[DD-PBE0 on r²SCAN geometries] an extra Co atom in amorphous ZrSiO4, charge 0, mean over cells (remark: not checked against measurements; a learned potential made the glass; charge or spin leaves the guest in some cells): barrier to migrate 10 Å from its lowest site = 1.53 eV
[r2SCAN] OsAl intermetallic (space group Pm-3m, #221), free-standing [100] NW (diameter 1.17 nm), 24-atom Al12Os12 repeat unit (remark: magnetic here, unlike the bulk, perhaps spuriously): mean change in bond length on relaxing from the ideal cut = -1.1 %, largest distance between nuclei across the wire = 11.4 Å